Simulation summary

compound	symmetry	system	functional	remark	maximum zone-center phonon frequency (no LO-TO splitting) [1/cm]
orthorhombic Ti8PbGe3	No. 44	at a pressure of 7.5 GPa	DFT (PBEsol)	without LO-TO splitting	337
α-Al4SiC4	-	biaxial ε_∥ = +1.5%, (0001) plane	PET-OMAD-S (machine-learned potential)	without LO-TO splitting	867
rhombohedral HgCdSTe	No. 160	-	PET-OMAD-S (machine-learned potential)	without LO-TO splitting	255
SrCdH2O2F2	Pm	-	SevenNet-0 (machine-learned potential)	without LO-TO splitting	3479